Calculated properties

Q: What does DFT-PBEsol give for a silicon atom occupying a cobalt lattice site (Si_Co) in FeCo₂Ga (Fm3̄m, No. 225) (1 out of 16)?
A: The substitution energy is 1.0 eV.

Q: What does DFT-PBEsol give for an aluminum atom occupying an indium lattice site (Al_In) in Sr₃Ag₉In₂ (C2/m, No. 12) (1 out of 4)?
A: The substitution energy is 0.2 eV.